Calculated properties

Task: estimate the binary-encounter-Bethe (BEB) theory on Hartree-Fock orbitals with an ωB97M-V threshold result for gaseous BH(OH) (name: hydrido(hydroxo)boron) (remark: this method missed its lab check).
Answer: σ_max (total electron-impact ionization) 4.08 Å²